First-principles data

Calculations on AuIn8Sb (space group C222) with PBE yield a density of electronic states g(E) within roughly 0.2 eV on either side of the Fermi level of 0.478 states/eV per atom.
Calculations on ordered IrNiGe0.5Si0.5 (space group P-6m2) with TPSS yield a density of electronic states g(E) within roughly 0.2 eV on either side of the Fermi level of 0.512 states/eV per atom.
Calculations on CaCu5-type lanthanum pentanickel ((0001) in-plane biaxial strain of +0.8%) with WC yield a density of electronic states g(E) within roughly 0.2 eV on either side of the Fermi level of 1.083 states/eV per atom, a spin polarization near the Fermi level of -17.05 % and a maximum spin magnetic moment on a single atom of 0.275 μB.
With PBE, we obtain for an isolated sheet of WPI (ε_biax = +1.5% in plane) (remark: doubtful) a density of electronic states g(E) within roughly 0.2 eV on either side of the Fermi level of 0.457 states/eV per atom.
Calculations on intermetallic Pt3Zn3TlSn (space group Amm2) with PBEsol yield a density of electronic states g(E) within roughly 0.2 eV on either side of the Fermi level of 0.283 states/eV per atom.
With PBEsol, we obtain for TaTi2VSi4 (space group Pmm2) a density of electronic states g(E) within roughly 0.2 eV on either side of the Fermi level of 0.585 states/eV per atom.
With PBE, we obtain for HfNbN2 (hafnium niobium nitride) (space group P-6m2) (+1% [11-20] uniaxial strain) a density of electronic states g(E) within roughly 0.2 eV on either side of the Fermi level of 0.361 states/eV per atom, a Fermi-surface average of vF of 4.463 10⁵ m/s, a strain energy per atom of 1.457 meV per atom and a uniaxial stress (tension positive) of 4.309 GPa.
Calculations on TaZrS4 (space group P2/m) (on the lattice of TaPtS4) with PBE+D3(BJ) yield a density of electronic states g(E) within roughly 0.2 eV on either side of the Fermi level of 0.373 states/eV per atom.
With PBE+D3(BJ), we obtain for 1T-platinum diselenide ((0001) in-plane biaxial strain of +1%) a density of electronic states g(E) within roughly 0.2 eV on either side of the Fermi level of 0.245 states/eV per atom and a Fermi-surface average of vF of 4.857 10⁵ m/s.
With LDA, we obtain for VTiSiGe (space group Pmm2) (+3.6% biaxial strain in (001), no Poisson relaxation) a density of electronic states g(E) within roughly 0.2 eV on either side of the Fermi level of 0.703 states/eV per atom.
Calculations on intermetallic PtNi5 (space group P2/m) (+2.25% [010] uniaxial strain) with optB88-vdW yield a density of electronic states g(E) within roughly 0.2 eV on either side of the Fermi level of 1.675 states/eV per atom, a spin polarization near the Fermi level of -74.64 % and a maximum spin magnetic moment on a single atom of 0.695 μB.
With PBEsol, we obtain for ordered Zr0.5Ti0.5Se2 (space group I-4m2) a density of electronic states g(E) within roughly 0.2 eV on either side of the Fermi level of 0.256 states/eV per atom.
With r²SCAN, we obtain for MnP-type nickel monosilicide (space group Pnma) a density of electronic states g(E) within roughly 0.2 eV on either side of the Fermi level of 0.264 states/eV per atom and a melting temperature of 1275 K. Experimentally, NiSi (Pnma) has a melting point of 992 °C (congruent).
Calculations on C15 V2Hf with PBEsol yield a density of electronic states g(E) within roughly 0.2 eV on either side of the Fermi level of 2.106 states/eV per atom.
With PBE, we obtain for TaSiC2 (space group P63mc) a density of electronic states g(E) within roughly 0.2 eV on either side of the Fermi level of 0.346 states/eV per atom.
With PBE, we obtain for ThCr2Si2-type Ni2KSe2 (space group I4/mmm) a density of electronic states g(E) within roughly 0.2 eV on either side of the Fermi level of 1.196 states/eV per atom, a direction-averaged Drude plasma frequency of 3.126 eV, an intraband plasma frequency ωp (E ∥ ab) of 3.520 eV, a Drude plasma frequency for light polarized along c of 2.131 eV, a directionally averaged resistivity–mean free path product of 13.77 10⁻¹⁶ Ω m² and a ρλ figure of merit for basal-plane transport of 10.63 10⁻¹⁶ Ω m².
With PBE, we obtain for TaRuNi2 (space group P4/mmm) a density of electronic states g(E) within roughly 0.2 eV on either side of the Fermi level of 0.879 states/eV per atom, a Fermi-surface average of vF of 2.444 10⁵ m/s, a Hill shear modulus of 111.4 GPa, an isotropic Young's modulus in the Voigt–Reuss–Hill (VRH) scheme of 289.0 GPa, an elastic stiffness constant C11 of 342.2 GPa and an elastic stiffness constant C12 of 215.3 GPa.
With LDA, we obtain for BiCuNH (space group R3m) a density of electronic states g(E) within roughly 0.2 eV on either side of the Fermi level of 0.156 states/eV per atom and a Fermi-surface average of vF of 3.299 10⁵ m/s.
Calculations on Ni6GeSi2 (space group P-62m) with PBE yield a density of electronic states g(E) within roughly 0.2 eV on either side of the Fermi level of 0.375 states/eV per atom.
With PBEsol, we obtain for Ga2NP (space group P-3m1) (at 3 GPa) a density of electronic states g(E) within roughly 0.2 eV on either side of the Fermi level of 0.255 states/eV per atom.
With LAK, we obtain for intermetallic Co3Au3Sn2 (space group R3m) (pressurized to 6 GPa) a density of electronic states g(E) within roughly 0.2 eV on either side of the Fermi level of 0.447 states/eV per atom, a spin polarization near the Fermi level of -34.50 % and a maximum spin magnetic moment on a single atom of 2.107 μB.
Calculations on ReMoO6 (space group P4/mmm) (-2% uniaxial strain along [100]) with r²SCAN yield a density of electronic states g(E) within roughly 0.2 eV on either side of the Fermi level of 0.154 states/eV per atom, a strain energy per atom of 11.27 meV per atom and a uniaxial stress (tension positive) of -13.93 GPa.
Calculations on CrFe3Si4 (chromium iron silicide) (space group R3) with r²SCAN yield a density of electronic states g(E) within roughly 0.2 eV on either side of the Fermi level of 0.610 states/eV per atom, a spin polarization near the Fermi level of -44.49 % and a maximum spin magnetic moment on a single atom of 1.618 μB.
With LDA, we obtain for intermetallic Ti2VCu3 (space group P3m1) (pressurized to 6 GPa) a density of electronic states g(E) within roughly 0.2 eV on either side of the Fermi level of 0.830 states/eV per atom.